Compound & Symmetry & System & Functional & Remark & Result \\
\hline
AlAgPdHf & #216 & - & DFT-r2SCAN & - & V/N 16.9 Å^3/atom \\
Ca2NiCuSn4 & Amm2 & (010) surface, 6.5 Å film & DFT-HSE06 & doubtful: it includes the strain energy of another functional's geometry & surface energy γ 0.79 J m⁻² \\
AlInTe$_3$ & #9 & (010) surface plane, 19.3 Å film & N12-SX & - & IP 5.28 eV \\
Ag$_4$Y$_3$Mg & #123 & neutral vacancy on the Mg sublattice, 32-atom cell, from the pure elements & PET-OMat-S (machine-learned potential) & - & E$_{form}$ 1.53 eV \\
Cu$_6$Ag & #71 & (010) surface plane, 5.2 Å film & vdW-DF-cx & - & density of states within about 0.2 eV of the Fermi energy 0.337 states/eV per atom \\
Ti$_8$C$_2$N & #12 & (001) surface plane, 9.0 Å film & PBEsol+DMFT & - & largest persistent d-electron local moment in the paramagnet 0.395 Bohr magnetons; largest equal-time local magnetic moment of any d shell 1.623 Bohr magnetons; quasiparticle mass enhancement 1.283 \\
Pt3Se4 & I41/amd & Sb substituting for Pt (6-fold site), 1 in 12 & TM & doubtful: it includes the strain energy of another functional's geometry & energy of substitution 0.83 eV \\
AuNiPd$_2$ & #123 & (110) surface plane, 3.9 Å film & DFT-r2SCAN & doubtful: the run may have ended in a false, metastable or unconverged electronic or spin state & density of states within about 0.2 eV of the Fermi energy 0.975 states/eV per atom; spin polarisation near the Fermi level -65.66 %; maximum spin magnetic moment on a single atom 1.178 Bohr magnetons \\
Cu2SnTe3 & Cm & Mg substituting for Cu, 1 in 10 & r2SCAN+SOC & doubtful: it includes the strain energy of another functional's geometry & energy of substitution -1.04 eV \\
Zn$_2$Rh$_2$Y & #127 & - & r2SCAN-L & - & density of states within about 0.2 eV of the Fermi energy 0.320 states/eV per atom \\
AuFeHfSi$_2$ & #119 & - & DFT-PBEsol & - & computed band gap 0.00 eV \\
GaIr$_3$Y$_2$ & #194 & Zn substituting for Ga, 1 in 6 & DFT-r2SCAN & - & density of states within about 0.4 eV of the Fermi energy 0.622 states/eV per atom \\
CoAsTe & #198 & - & DFT-PBEsol & - & B$_0$ 128 GPa \\
GaZn$_2$Ag$_8$ & - & (001) film, about 12 Å thick (on the ordered crystal's own axes), with Au for the outermost Ag & OFR2 & - & density of states within about 0.2 eV of the Fermi energy 0.350 states/eV per atom \\
Zn$_4$Mg$_3$O$_7$ & #44 & F substituting for O (site 4 of 4), 1 in 14 & DFT-HSE06 & - & computed widest gap in the density of states around E$_F$ 2.814 eV; computed occupied-unoccupied gap 0.000 eV \\
Zn$_3$Ni$_7$ & #12 & - & DFT (LDA) & - & density of states within about 0.2 eV of the Fermi energy 0.977 states/eV per atom; spin polarisation near the Fermi level -36.74 %; maximum spin magnetic moment on a single atom 0.297 Bohr magnetons \\
Ir5Au & P2/m & - & DFT-PBEsol & - & density of states within about 0.4 eV of the Fermi energy 1.208 states/eV per atom \\
Ca$_5$S$_4$Se & #12 & (110) surface plane, 7.6 Å film & DFT-r2SCAN & - & electron affinity 2.15 eV \\
CuCN$_2$ & #63 & sheet, 2 layers & DFT (LDA) & doubtful & density of states within about 0.4 eV of the Fermi energy 0.238 states/eV per atom \\
MgO2 & Pa-3 & Co substituting for Mg, 1 in 16 & PBEsol+DMFT & - & largest persistent d-electron local moment in the paramagnet 2.872 Bohr magnetons; largest equal-time local magnetic moment of any d shell 2.899 Bohr magnetons \\
Zn$_4$Cd$_2$S$_3$Te$_3$ & #156 & neutral vacancy on the S sublattice (next to 1 Cd and 3 Zn), 48-atom cell, from the pure elements & DFT (LDA) & doubtful: it includes the strain energy of another functional's geometry & E$_{form}$ 3.19 eV \\
CuIrTi$_4$ & - & (110) film, about 8 Å thick, with Au for the outermost Cu & DFT-HSE06 & - & density of states within about 0.2 eV of the Fermi energy 0.472 states/eV per atom; spin polarisation near the Fermi level -5.80 %; maximum spin magnetic moment on a single atom 1.006 Bohr magnetons \\
ZnSiN$_2$ & #160 & neutral interstitial Si, 28-atom cell & DD-RSH-CAM & - & computed widest gap in the density of states around E$_F$ 2.824 eV; computed occupied-unoccupied gap 2.824 eV \\
AlAg$_5$ & #189 & (10-10) surface plane, 12.8 Å film & DFT-PBEsol & doubtful & density of states within about 0.2 eV of the Fermi energy 0.367 states/eV per atom \\